First-principles data

InGa2Al2As5 [Cm] was studied in LDA, where its average electron effective mass equals 0.05 m_e.
When Bi (trigonal, R-3m) is measured, the density is 9.79 g/cm³ (single crystal, 295 K). Within PBE, simple cubic Bi is found to have a mass density of 9.948 g/cm^3, a mean nearest-neighbour distance of 3.267 Å, an a of 3.267 Å and a mean distance d_avg of the 6 nearest atoms from the Bi site of 3.267 Å.